Task: estimate the r²SCAN result for HfZr2TiS4O4 (space group C2) (remark: doubtful: it includes the strain energy of another functional's geometry).
Answer: excess enthalpy over a mechanical mixture of C222 HfZr₂TiO₈ and C222 HfZr₂TiS₈ 203.2 meV per atom

Q: What does PBEsol give for HfZr2TiSO7 (space group C2) (remark: doubtful: the cell and its end members may not have kept one structure)?
A: The excess enthalpy over a mechanical mixture of C222 HfZr₂TiO₈ and C222 HfZr₂TiS₈ is 140.3 meV per atom.